Q: What does PBEsol give for a Fe dopant on a vanadium site (Fe_V) in Ta2NbVN4 (P-6m2, No. 187) (1 in 4) (remark: doubtful: the moment doesn't fit the electron count, so bands are partly filled on this k-mesh)?
A: The total spin magnetic moment of the cell is 2.875 μB and the maximum site-projected spin moment is 2.670 μB.

Q: What does mTASK give for a Mg dopant on a Li site (Mg_Li) in LiO (C2/m, No. 12) (4.17% Mg)?
A: The total spin magnetic moment of the cell is 1 μB and the maximum site-projected spin moment is 0.480 μB.

Task: estimate the r2SCAN result for an As dopant on a S site (As_S) in BiGaO2S (P4mm, No. 99) (1 in 6).
Answer: total spin magnetic moment of the cell 1 μB and maximum site-projected spin moment 0.323 μB

Q: What does PBEsol give for a neutral W-on-S antisite (site 5 of 7) in W3MoS7Se (Pm) (24-atom cell)?
A: The total spin magnetic moment of the cell is 2 μB and the maximum site-projected spin moment is 1.644 μB.

Task: estimate the B3LYP result for a F dopant on an O site (F_O) (site 2 of 3) in Ta2O5 (Cmmm, No. 65) (5% F) (remark: doubtful).
Answer: total spin magnetic moment of the cell 0.111 μB and maximum site-projected spin moment 0.051 μB

Q: What does PBEsol give for a Pb dopant on an In site (Pb_In) (5-fold site) in Mg3In2O6 (R3m, No. 160) (1 in 6) (remark: doubtful: this method may have relaxed the cell to another structure than the given one)?
A: The total spin magnetic moment of the cell is 0.125 μB and the maximum site-projected spin moment is 0.024 μB.

Q: What does rMS-RPBEl give for a neutral vacant Cd site (Va_Cd) (site 2 of 2) in MgCd2Zn3Se6 (P3m1, No. 156) (36-atom cell) (remark: doubtful: the moment doesn't fit the electron count, so bands are partly filled on this k-mesh)?
A: The total spin magnetic moment of the cell is 0.795 μB and the maximum site-projected spin moment is 0.119 μB.

Task: estimate the r2SCAN result for neutral N at an interstitial site (N_i) in PtNi6Ge (P-6m2, No. 187) (24-atom cell) (remark: doubtful).
Answer: total spin magnetic moment of the cell 7.011 μB

Q: What does optB88-vdW give for a Cl dopant on an O site (Cl_O) in SrLa2RuO6 (R-3, No. 148) (1 in 24)?
A: The total spin magnetic moment of the cell is 7 μB and the maximum site-projected spin moment is 1.384 μB.

Q: What does r2SCAN+rVV10 give for an As dopant on a C site (As_C) in HgCN2 (P21/c, No. 14) (1 in 8)?
A: The total spin magnetic moment of the cell is 1 μB and the maximum site-projected spin moment is 0.319 μB.

Task: estimate the r2SCAN result for an I dopant on a Se site (I_Se) (site 1 of 2) in Cu3PS2Se2 (Pmn21, No. 31) (1 in 8).
Answer: total spin magnetic moment of the cell 1 μB and maximum site-projected spin moment 0.191 μB

Task: estimate the PBEsol result for a neutral vacant Cd site (Va_Cd) (site 3 of 3) in MgCd5Te6 (R3, No. 146) (24-atom cell) (remark: doubtful: the moment doesn't fit the electron count, so bands are partly filled on this k-mesh).
Answer: total spin magnetic moment of the cell 0.954 μB and maximum site-projected spin moment 0.114 μB

Q: What does DD-r2SCANH give for a Mo dopant on a Mg site (Mo_Mg) in antifluorite Mg2Ge (Fm-3m, No. 225) (1 in 32)?
A: The total spin magnetic moment of the cell is 4 μB.

Task: estimate the MGGAC result for a neutral native Sc interstitial (Sc_i) in ScCr2AlO6 (R3, No. 146) (40-atom cell).
Answer: total spin magnetic moment of the cell 20.99 μB and maximum site-projected spin moment 2.715 μB

Q: What does r2SCAN give for Sn substituting for Bi in Ba2Bi2O2Se3 (C2/m) (1 in 6)?
A: The total spin magnetic moment of the cell is 1 μB and the maximum site-projected spin moment is 0.110 μB.

Q: What does PBEsol give for a neutral vacant Ga site (Va_Ga) (site 2 of 2) in ZnGa4GeN6 (Cm, No. 8) (36-atom cell) (remark: doubtful: the moment doesn't fit the electron count, so bands are partly filled on this k-mesh)?
A: The total spin magnetic moment of the cell is 2.395 μB and the maximum site-projected spin moment is 0.497 μB.

Task: estimate the PBEsol result for a neutral vacant O site (Va_O) in PrZnSbO (P4/nmm, No. 129) (32-atom cell).
Answer: total spin magnetic moment of the cell 17.93 μB

Q: What does PBEsol give for a neutral vacant Ni site (Va_Ni) in NiTeO4 (Imma, No. 74) (24-atom cell) (remark: not the ground state)?
A: The total spin magnetic moment of the cell is 4 μB and the maximum site-projected spin moment is 1.520 μB.

Task: estimate the PBEsol result for a Sr dopant on a Rb site (Sr_Rb) in Rb2NiCl5 (I4mm, No. 107) (1 in 8).
Answer: total spin magnetic moment of the cell 4.919 μB and maximum site-projected spin moment 1.011 μB

Q: What does N12 give for an As dopant on a Te site (As_Te) in Na5CuO2Te (P4/mmm, No. 123) (1 in 4)?
A: The total spin magnetic moment of the cell is 1 μB and the maximum site-projected spin moment is 0.281 μB.

Task: estimate the HISS result for a neutral vacant Fe site (Va_Fe) in Sr3Fe2GaO9 (P-3m1, No. 164) (45-atom cell).
Answer: total spin magnetic moment of the cell 19 μB and maximum site-projected spin moment 3.132 μB

Q: What does PBEsol give for a Se dopant on a Br site (Se_Br) (site 4 of 5) in Y6NiBr10 (P-1, No. 2) (1 in 20) (remark: doubtful)?
A: The total spin magnetic moment of the cell is 0.497 μB and the maximum site-projected spin moment is 0.025 μB.

Q: What does mTASK give for a neutral native Fr interstitial (Fr_i) in FrMnSb (P4/nmm, No. 129) (24-atom cell)?
A: The total spin magnetic moment of the cell is 1 μB and the maximum site-projected spin moment is 4.556 μB.

Q: What does PBEsol give for a Ga dopant on a Sn site (Ga_Sn) in Zr3SnO8 (P-43m, No. 215) (1 in 4)?
A: The total spin magnetic moment of the cell is 1 μB and the maximum site-projected spin moment is 0.073 μB.

Task: estimate the N12 result for Sb substituting for Ni in Ni2Mn3O8 (C2/m) (1 in 8) (remark: doubtful: the moment doesn't fit the electron count, so bands are partly filled on this k-mesh).
Answer: total spin magnetic moment of the cell 21.66 μB and maximum site-projected spin moment 2.565 μB

Q: What does PBEsol give for Lu substituting for Ba in 2H-BaNiO3 (P63/mmc) (1 in 6)?
A: The total spin magnetic moment of the cell is 1 μB and the maximum site-projected spin moment is 0.669 μB.

Q: What does PBEsol give for Ta substituting for Zr (next to 4 S and 2 Se) in ZrSSe (Pm) (1 in 8) (remark: doubtful: the moment doesn't fit the electron count, so bands are partly filled on this k-mesh)?
A: The total spin magnetic moment of the cell is 0.630 μB and the maximum site-projected spin moment is 0.329 μB.

Task: estimate the PBEsol result for a Ti dopant on a Bi site (Ti_Bi) in Bi2S3O12 (C2/c, No. 15) (1 in 4).
Answer: total spin magnetic moment of the cell 1 μB

Q: What does r2SCAN give for a neutral vacant As site (Va_As) (next to 2 Al and 2 In) in ordered In0.25Al0.75P0.5As0.5 (Amm2, No. 38) (32-atom cell)?
A: The total spin magnetic moment of the cell is 0.999 μB and the maximum site-projected spin moment is 0.080 μB.

Task: estimate the r2SCAN result for La substituting for Np in NpO2 (Fm-3m) (1 in 8).
Answer: total spin magnetic moment of the cell 20 μB and maximum site-projected spin moment 2.596 μB

Q: What does HSE06 give for a vanadium dopant on a Pt site (next to 3 Se and 3 Te) in a sheet of Pt3Se4Te2 (1 in 9)?
A: The total spin magnetic moment of the cell is 1 μB and the maximum site-projected spin moment is 1.908 μB.

Q: What does LDA give for a Cr dopant on a Fe site (Cr_Fe) in FeZrBr6 (C2/m, No. 12) (1 in 4) (remark: doubtful)?
A: The total spin magnetic moment of the cell is 0.327 μB and the maximum site-projected spin moment is 3.416 μB.